| formula | symmetry | case | functional | Seebeck coefficient at 300 K and an electron concentration of 10¹⁹ cm⁻³ (scattering rate proportional to the DOS) [μV K⁻¹] | Seebeck coefficient at 300 K and a hole concentration of 10¹⁹ cm⁻³ (scattering rate proportional to the DOS) [μV K⁻¹] |
|---|---|---|---|---|---|
| In4Sb2S9 | P-3c1 | temperature: 300, bands: hse06, doping: 19 | Boltzmann transport with scattering in proportion to the density of states (r2SCAN's bands fitted to HSE06's, with spin-orbit coupling) | -166 | 451 |